{"formula": "CaAg2CoF6", "sg": "P21/c", "xc": "r2SCAN+U", "electrons per atom (filled shells, Ag 4d)": 10, "band centre from the valence band top (filled shells, Ag 4d) [eV]": -0.97, "electrons per atom (filled shells, Co 3d)": 7.1, "band centre from the valence band top (filled shells, Co 3d) [eV]": -2.12, "electrons per atom (filled shells, F 2p)": 5.7, "band centre from the valence band top (filled shells, F 2p) [eV]": -3.94}
{"formula": "Gd2OS2", "sg": "P21/c, No. 14", "xc": "r²SCAN", "electrons per atom (filled shells, S 3p)": 4.7, "band centre from the valence band top (filled shells, S 3p) [eV]": -1.70}
{"formula": "Y2Mg3Ni2", "sg": "Cmmm, No. 65", "xc": "r²SCAN", "electrons per atom (filled shells, Y 4d)": 2.4, "band centre from the Fermi level (filled shells, Y 4d) [eV]": -2.03, "electrons per atom (filled shells, Ni 3d)": 8.9, "band centre from the Fermi level (filled shells, Ni 3d) [eV]": -1.92}
{"formula": "Ba4AuAsO", "sg": "Cmcm, No. 63", "xc": "r2SCAN+rVV10", "electrons per atom (filled shells, As 4p)": 4.8, "band centre from the Fermi level (filled shells, As 4p) [eV]": -1.91, "electrons per atom (filled shells, O 2p)": 5.3, "band centre from the Fermi level (filled shells, O 2p) [eV]": -3.73}
{"formula": "YZn2Ge", "sg": "P4/mmm, No. 123", "xc": "r²SCAN", "electrons per atom (filled shells, Y 4d)": 2.8, "band centre from the Fermi level (filled shells, Y 4d) [eV]": -2.51, "electrons per atom (filled shells, Zn 3d)": 10, "band centre from the Fermi level (filled shells, Zn 3d) [eV]": -7.48, "electrons per atom (filled shells, Ge 4s)": 1.5, "band centre from the Fermi level (filled shells, Ge 4s) [eV]": -8.57}
{"formula": "La4Ga2P", "sg": "C2/m, No. 12", "xc": "r²SCAN", "electrons per atom (filled shells, Ga 4p)": 2.2, "band centre from the Fermi level (filled shells, Ga 4p) [eV]": -1.13, "electrons per atom (filled shells, P 3p)": 3.7, "band centre from the Fermi level (filled shells, P 3p) [eV]": -2.65}
{"formula": "Ca3PtIn3Ge2", "sg": "P-62m, No. 189", "xc": "r²SCAN", "electrons per atom (filled shells, Pt 5d)": 9.1, "band centre from the Fermi level (filled shells, Pt 5d) [eV]": -3.09, "electrons per atom (filled shells, In 5s)": 1.2, "band centre from the Fermi level (filled shells, In 5s) [eV]": -5.78, "electrons per atom (filled shells, In 5p)": 2.3, "band centre from the Fermi level (filled shells, In 5p) [eV]": -3.01}
{"formula": "Cs2CaThTe4", "sg": "P2/m", "xc": "r2SCAN+rVV10", "electrons per atom (filled shells, Cs 5p)": 6.0, "band centre from the valence band top (filled shells, Cs 5p) [eV]": -8.39, "electrons per atom (filled shells, Th 6d)": 2.3, "electrons per atom (filled shells, Th 5f)": 0.6, "band centre from the valence band top (filled shells, Th 5f) [eV]": -0.79, "electrons per atom (filled shells, Te 5s)": 1.8}
{"formula": "Tl2AgInF6", "sg": "Fm-3m, No. 225", "xc": "r²SCAN", "electrons per atom (filled shells, In 5s)": 0.4, "band centre from the valence band top (filled shells, In 5s) [eV]": -6.71, "electrons per atom (filled shells, In 5p)": 0.6, "band centre from the valence band top (filled shells, In 5p) [eV]": -5.35, "electrons per atom (filled shells, F 2p)": 5.6, "band centre from the valence band top (filled shells, F 2p) [eV]": -4.02}
{"formula": "ε-Cu3Sn", "sg": "Pmmn, No. 59", "xc": "r²SCAN", "electrons per atom (filled shells, Cu 3d)": 9.8, "band centre from the Fermi level (filled shells, Cu 3d) [eV]": -3.35, "electrons per atom (filled shells, Sn 5s)": 1.5, "band centre from the Fermi level (filled shells, Sn 5s) [eV]": -8.11, "electrons per atom (filled shells, Sn 5p)": 3.4, "band centre from the Fermi level (filled shells, Sn 5p) [eV]": -4.02}
{"formula": "Rb4RuO4", "sg": "C2/m, No. 12", "xc": "r²SCAN", "electrons per atom (filled shells, Rb 4p)": 5.9, "band centre from the valence band top (filled shells, Rb 4p) [eV]": -11.18, "electrons per atom (filled shells, Ru 4d)": 6.0, "band centre from the valence band top (filled shells, Ru 4d) [eV]": -3.16, "electrons per atom (filled shells, O 2p)": 5.1, "band centre from the valence band top (filled shells, O 2p) [eV]": -2.56}
{"formula": "Cu3Mn5Cl16", "sg": "Cm, No. 8", "xc": "r2SCAN+U", "electrons per atom (filled shells, Cu 3d)": 9.4, "band centre from the valence band top (filled shells, Cu 3d) [eV]": -2.58, "electrons per atom (filled shells, Mn 3d)": 5.2, "band centre from the valence band top (filled shells, Mn 3d) [eV]": -3.06, "electrons per atom (filled shells, Cl 3p)": 5.6, "band centre from the valence band top (filled shells, Cl 3p) [eV]": -2.86}
{"formula": "La3Cu2Te7", "sg": "Ama2, No. 40", "xc": "r2SCAN+rVV10", "electrons per atom (filled shells, La 5d)": 2.0, "electrons per atom (filled shells, La 4f)": 0.2, "band centre from the Fermi level (filled shells, La 4f) [eV]": -1.55, "electrons per atom (filled shells, Cu 3d)": 9.8, "band centre from the Fermi level (filled shells, Cu 3d) [eV]": -2.25, "electrons per atom (filled shells, Te 5s)": 1.7}
{"formula": "C6H14ClEuN10O7", "sg": "P-1, No. 2", "xc": "r2SCAN+rVV10", "electrons per atom (filled shells, Cl 3p)": 5.6, "band centre from the valence band top (filled shells, Cl 3p) [eV]": -1.32}
{"formula": "Ca2ScAu4Ga3", "sg": "P-4m2, No. 115", "xc": "r²SCAN", "electrons per atom (filled shells, Sc 3d)": 1.8, "band centre from the Fermi level (filled shells, Sc 3d) [eV]": -2.24, "electrons per atom (filled shells, Au 5d)": 9.6, "band centre from the Fermi level (filled shells, Au 5d) [eV]": -5.22, "electrons per atom (filled shells, Ga 4s)": 1.5, "band centre from the Fermi level (filled shells, Ga 4s) [eV]": -6.59}
{"formula": "C14H18O7", "sg": "P21, No. 4", "xc": "r2SCAN+rVV10", "electrons per atom (filled shells, C 2p)": 2.7, "band centre from the valence band top (filled shells, C 2p) [eV]": -4.85, "electrons per atom (filled shells, H 1s)": 0.7, "band centre from the valence band top (filled shells, H 1s) [eV]": -5.42, "electrons per atom (filled shells, O 2p)": 4.6, "band centre from the valence band top (filled shells, O 2p) [eV]": -3.93}
{"formula": "ordered Sr0.25Ca0.75Sn3", "sg": "P4/mmm, No. 123", "xc": "r²SCAN", "electrons per atom (filled shells, Sn 5s)": 1.7, "band centre from the Fermi level (filled shells, Sn 5s) [eV]": -6.87, "electrons per atom (filled shells, Sn 5p)": 2.7, "band centre from the Fermi level (filled shells, Sn 5p) [eV]": -2.78}
{"formula": "Ca3Al3TaSi2O14", "sg": "P321", "xc": "r²SCAN", "electrons per atom (filled shells, O 2p)": 5.2, "band centre from the valence band top (filled shells, O 2p) [eV]": -2.18}
{"formula": "Zr4C2PS", "sg": "P-6m2", "xc": "r²SCAN", "electrons per atom (filled shells, S 3p)": 4.6, "band centre from the Fermi level (filled shells, S 3p) [eV]": -4.99}
{"formula": "Sr10Fe10O29", "sg": "Pmmm, No. 47", "xc": "r2SCAN+U", "electrons per atom (filled shells, Fe 3d)": 5.6, "band centre from the Fermi level (filled shells, Fe 3d) [eV]": -6.04, "electrons per atom (filled shells, O 2p)": 5.1, "band centre from the Fermi level (filled shells, O 2p) [eV]": -2.70}
{"formula": "CrBr2", "sg": "C2/m, No. 12", "xc": "r2SCAN+U+rVV10", "electrons per atom (filled shells, Cr 3d)": 4.7, "band centre from the valence band top (filled shells, Cr 3d) [eV]": -1.81, "electrons per atom (filled shells, Br 4p)": 5.4, "band centre from the valence band top (filled shells, Br 4p) [eV]": -3.32}
{"formula": "Ta6WAl", "sg": "Pm-3, No. 200", "xc": "r²SCAN", "electrons per atom (filled shells, Ta 5d)": 4.0, "band centre from the Fermi level (filled shells, Ta 5d) [eV]": -1.98, "electrons per atom (filled shells, W 5d)": 4.9, "band centre from the Fermi level (filled shells, W 5d) [eV]": -2.09, "electrons per atom (filled shells, Al 3p)": 2.4, "band centre from the Fermi level (filled shells, Al 3p) [eV]": -2.89}
{"formula": "TiPdAuZn", "sg": "F-43m, No. 216", "xc": "r²SCAN", "electrons per atom (filled shells, Ti 3d)": 2.9, "band centre from the Fermi level (filled shells, Ti 3d) [eV]": -2.23, "electrons per atom (filled shells, Pd 4d)": 9.4, "band centre from the Fermi level (filled shells, Pd 4d) [eV]": -3.46, "electrons per atom (filled shells, Au 5d)": 9.6, "band centre from the Fermi level (filled shells, Au 5d) [eV]": -5.48}
{"formula": "CsPtO3", "sg": "P63/mmc, No. 194", "xc": "r²SCAN", "electrons per atom (filled shells, Cs 5p)": 6.0, "band centre from the valence band top (filled shells, Cs 5p) [eV]": -6.95, "electrons per atom (filled shells, Pt 5d)": 7.4, "band centre from the valence band top (filled shells, Pt 5d) [eV]": -4.30, "electrons per atom (filled shells, O 2p)": 4.8, "band centre from the valence band top (filled shells, O 2p) [eV]": -3.00}